Fe2Ge3Mn [No. 65]
functional: HSE03
magnetic moment: 1.41 μB per atom

Cu2InO4Y [No. 187], 2/2 superlattice
functional: GGA-PBEsol
K0: 130 GPa

B3N2As [I-4m2]
functional: PET-MAD-S 1.6 (machine-learned potential)
volume per atom: 8.0 Å³/atom

AlCo2Si2 [No. 164], under biaxial strain of -0.75% in the (10-10) plane
functional: HSE
volume per atom: 11.7 Å³/atom

AsSb2Sc4Te [No. 65]
functional: r²SCAN
ΘD (elastic): 337.1 K

C2SiTi3 [No. 194]
functional: GGA-PBEsol
density of states within about 0.4 eV of the Fermi energy: 0.301 states/eV per atom

AlB2GaIn2N6 [No. 1]
functional: GGA-PBEsol
effective mass of electrons: 0.34 mₑ

MnO2S2Sr2Zn [No. 8]
functional: r²SCAN
effective mass of electrons: 0.30 mₑ

CdInSbTe [No. 160]
functional: SCAN0
volume per atom: 34.2 Å³/atom

Al4As4InSb [No. 44], under biaxial strain of +1% in the (001) plane
functional: GGA-PBEsol
energy relative to the unstrained structure: 1.428 meV atom⁻¹
⟨σ∥⟩ (tension positive): 0.904 GPa

Sc3HfZr2Ni6 [C2/m], -1% biaxial strain in the (001) plane
functional: PET-MAD-S 1.6 (machine-learned potential)
energy relative to the unstrained structure: 1.080 meV atom⁻¹
⟨σ∥⟩ (tension positive): -1.121 GPa

hcp aluminium, uniaxial strain ∥ [0001]: +1.6%, transverse dimensions constant
functional: vdW-DF2
density of states within about 0.2 eV of the Fermi energy: 0.432 states/eV per atom
⟨vF⟩: 15.29 10⁵ m/s
tension-positive uniaxial stress: 1.222 GPa

Ga2Al2N3As [Cm]
functional: TASK
density of states within about 0.2 eV of the Fermi energy: 0.044 states/eV per atom

InPtRhSc [No. 216]
functional: optB88-vdW
density of states within about 0.2 eV of the Fermi energy: 0.757 states/eV per atom
⟨vF⟩: 4.507 10⁵ m/s

Al7As4GaN4 [No. 160]
functional: r²SCAN
density of states within about 0.4 eV of the Fermi energy: 0.075 states/eV per atom

Au2GaSrZn [No. 119]
functional: HSE
density of states within about 0.2 eV of the Fermi energy: 0.408 states/eV per atom